Computed values

1. BaPb₃ (0001) surface (R3̄m, no. 166), slab thickness = 5.7 Å: r²SCAN surface energy 0.34 J/m2
2. Hf₄V₃Fe₃W₂ (R3̄m, no. 166): MACE-MPA-0 (machine-learned potential) bulk modulus 169 GPa